At the r2SCAN level, diniobium pentoxide [P212121] shows a first-order pressure coefficient of the electronic gap of 73.8 meV/GPa, a theoretical hydrostatic deformation potential of the gap (dE_g/dlnV) of -4.00 eV, a theoretical change in the smallest direct energy gap per unit volumetric strain of -4.34 eV and a B of 54.3 GPa. According to r2SCAN, Fe2Tm3Ge3 [Cmcm] has a V/N of 18.8 Å3/atom. At the r2SCAN+U level, Ti5Mn3CaSr7O24 [Cm] shows an average Bader volume per Sr atom of 15.1 Å3, an average Bader volume per Ca atom of 11.9 Å3, an average Bader volume per Mn atom of 6.6 Å3, an average Bader volume per Ti atom of 6.6 Å3 and an average Bader volume per O atom of 12.1 Å3. According to r2SCAN, PtNiYLa [Amm2] has a spectral reflectance R(λ) at 450 nm of 50 %, a spectral reflectance R(λ) at 550 nm of 52 %, a spectral reflectance R(λ) at 633 nm of 53 % and a spectral reflectance R(λ) at 650 nm of 53 %. According to r2SCAN+U+rVV10, MnTlNa2I6 [R3] has a shortest Mn–I bond length of 2.88 Å, a shortest Na–I bond length of 3.12 Å and a shortest Tl–I bond length of 3.15 Å. At the r2SCAN level, Cs2SeF6 [P-3m1] shows an effective mass of electrons of 1.70 m_e. At the r2SCAN+rVV10 level, LaCoIn2Te [P4/mmm] shows a σ_abs/V for a small spherical nanoparticle in water at λ = 400–700 nm of 7.7 μm²/μm³ and a σ_abs/V for a small spherical nanoparticle in water at λ = 700–1350 nm of 2.3 μm²/μm³. At the r2SCAN level, SnAg3 [I4/mmm] shows an interband ε2 at 0.5 eV of 59, an interband ε2 at 0.75 eV of 43, an interband ε2 at 1 eV of 26, an interband ε2 at 1.25 eV of 18, an interband ε2 at 1.5 eV of 15 and an interband ε2 at 2 eV of 15. According to r2SCAN, La3YZr4O14 [R-3m] has an effective mass of conduction electrons within the a–b plane of 0.97 m_e and an electron effective mass along c of 1.2 m_e. At the r2SCAN level, Ti3MnPt12 [P4/mmm] shows a DOS at the Fermi level (SOC included) of 0.51 per eV per atom and a cohesive energy with SOC of 5.75 eV atom⁻¹. According to r2SCAN+rVV10, InErCaCl6 [P-31c] (remark: 4f levels left out) has a theoretical minimum direct band gap of 4.08 eV. At the r2SCAN level, Sc4PS3 [Cmmm] shows a density of states at the Fermi level of 0.45 per eV per atom. At the r2SCAN level, Sc6RhIn2 [P-62m] shows a shortest Sc–Rh bond length of 2.66 Å and a shortest Sc–In bond length of 3.07 Å. At the r2SCAN+rVV10 level, Nb4CoTe4 [Pbam] shows a theoretical Eg^SOC of 0.00 eV. According to r2SCAN, Ir4Fe3W [C2/m] has a magnetization of 0.33 T and an electron spin polarisation at εF of -19 %. At the HSE06 level, Pu2Na2O7 [C2/m] shows a theoretical energy gap of 1.86 eV.